First-principles data

Task: estimate the r2SCAN+rVV10 result for the reaction Sc* + 3 F* + 2 HI(g) → Sc vacancy + ScFI2(g) + 2 HF(g) at a top Sc atom (originally bonded to 6 F) on ScF3(100) at its sixfold site (1.62 nm² cell) (remark: this method missed its lab check on which materials etch; includes a rearrangement of the surface; the vacancy's form may be peculiar to r2SCAN+rVV10).
Answer: ΔE_overall per atom removed 4.94 eV

Q: What does harmonic transition-state theory on rev-vdW-DF2 give for dissociation of adsorbed AlI3 into AlI2* and I* on Al-terminated θ-CuAl2(001) (remark: this method missed its lab check on barriers; an earlier saddle may be higher; no saddle was found on the path)?
A: The log10(k1/s⁻¹), forward step, T = 200 °C is 12.6, the log10(k1/s⁻¹), forward step, T = 300 °C is 12.8, the log10(k1/s⁻¹), forward step, T = 400 °C is 13.0, the base-10 logarithm of the per-site reverse rate constant in s⁻¹ at 300 °C and unit coverages is 11.6 and the base-10 logarithm of the reactive sticking coefficient at 300 °C is 0.0.

Task: estimate the ωB97M-V//ωB97X-D3(BJ) result for e + MoO2ClBr → O + MoOClBr+ + 2e (dissociative ionization, gas phase) (remark: not checked against measurements).
Answer: thermodynamic threshold energy at 0 K 14.97 eV

Q: What does DD-PBE0 give for V_O in a-In-Ga-Zn-O (In:Ga:Zn = 1:3:6) (mean over samples, Fermi level at the conduction band minimum, against ½O2) (remark: a learned potential made the glass; not checked against measurements)?
A: The ΔEf(min) + ΔEm(long-range) for charge state +2 is 5.14 eV.